DFT results

Compound	Space group	Case	Method	Remark	Result
trigonal HfS6TiZr	P312, No. 149	-	HSE06+D3(BJ)	-	min. optical phonon freq. at Γ (imag. as negative) 60.82 cm-1
PbSc2RuO6	R3	-	r2SCAN	-	cell length a 5.479 angstrom; lattice constant c 14.63 angstrom; calculated density 6.473 g/cm3; average distance from each atom to its closest neighbor 2.062 angstrom; minimum distance from Pb to its nearest neighbors 2.370 angstrom; longest Pb–X distance (X = first-shell neighbor) 2.370 angstrom
tetragonal CoLaP	I4_1md, No. 109	-1.6% biaxial strain in the (001) plane	PBEsol	-	mean density of states in a window of roughly ±0.2 eV centred on EF 0.943 states/eV per atom; E_strain 5.482 meV/atom; mean in-plane normal stress in the tension-positive convention -3.151 GPa
cubic Cl6Cs2RbRh	Fm-3m, No. 225	+1.5% shear strain between [110] and [001]	PBEsol	-	average high-frequency dielectric constant 3.172; orientationally averaged refractive index in the long-wavelength limit 1.781
monoclinic N5PSr9	Cm, No. 8	-	PBE0	-	calculated bandgap energy 1.75 eV
tetragonal SiTaZr	I4/mmm, No. 139	-	r2SCAN+SOC	-	mean density of states in a window of roughly ±0.4 eV centred on EF 0.478 states/eV per atom
cubic GaPt3	Pm-3m, No. 221	on the lattice of Pt3Pb	PBEsol	-	min. optical phonon freq. at Γ (imag. as negative) 43.54 cm-1
orthorhombic OS8W3	Cmmm, No. 65	at 2 GPa	r2SCAN	-	mean density of states in a window of roughly ±0.4 eV centred on EF 0.471 states/eV per atom
tetragonal Al2Co3Nb	P4/mmm, No. 123	-	HSE06	-	calculated bandgap energy 0.00 eV
α-CF4	C2/c, No. 15	at 4 GPa	PET-OMAD-S+D3(BJ) (machine-learned potential)	without LO-TO splitting	highest-frequency Γ mode without LO–TO splitting 1274 cm-1
Sn3SeS5	R3	-2.25% uniaxial strain along [11-20], other dimensions held	rVV10	without LO-TO splitting	highest-frequency Γ mode without LO–TO splitting 311 cm-1
cubic Cu4InLa	F-43m, No. 216	-1% biaxial strain in the (001) plane	HSE06	-	volume 16.9 A^3/atom